First-principles data

Q: What does rev-vdW-DF2 give for Sr2Sb (I4/mmm)?
A: The magnetic moment is 0.00 μB per atom.

Task: estimate the r²SCAN+rVV10 result for α-TbB3O6 (remark: 4f moments left out).
Answer: magnetic moment 0.00 μB per atom

Q: What does r²SCAN+D4 give for GaAsH2Cl2 (Pmmn)?
A: The magnetic moment is 0.00 μB per atom.

Task: estimate the DFT-r2SCAN result for CaNH (Pnma).
Answer: magnetic moment 0.00 μB per atom

Task: estimate the DFT-r2SCAN result for ullmannite-type PdSbS.
Answer: magnetic moment 0.00 μB per atom

Task: estimate the DFT-HSE06 result for ScHfAsS2 (Fddd).
Answer: magnetic moment 0.00 μB per atom

Task: estimate the DFT-r2SCAN result for MgZnNBr (Pmma).
Answer: magnetic moment 0.00 μB per atom

Task: estimate the DFT-HSE06 result for palladium thallium oxide (PdTl6O2) (P-31m).
Answer: magnetic moment 0.00 μB per atom

Task: estimate the DFT-r2SCAN result for PbFCl-type LaSF.
Answer: magnetic moment 0.00 μB per atom

Q: What does r²SCAN+rVV10 give for sodium cadmium telluride (Na6CdTe4) (P63mc)?
A: The magnetic moment is 0.00 μB per atom.

Task: estimate the DFT-r2SCAN result for yttrium magnesium hydride (Y2MgH2) (I4/mmm).
Answer: magnetic moment 0.00 μB per atom

Task: estimate the r²SCAN+rVV10 result for K2NbOBr4 (P4mm).
Answer: magnetic moment 0.00 μB per atom

Q: What does DFT-r2SCAN give for CaMgTl (P-62m)?
A: The magnetic moment is 0.00 μB per atom.

Q: What does DFT-r2SCAN give for TeS2 (P-3m1)?
A: The magnetic moment is 0.00 μB per atom.

Q: What does DFT-r2SCAN give for lead sulfide (PbS2) (I4/mcm)?
A: The magnetic moment is 0.00 μB per atom.

Task: estimate the DFT-r2SCAN result for K2GaPb6 (P-3m1).
Answer: magnetic moment 0.00 μB per atom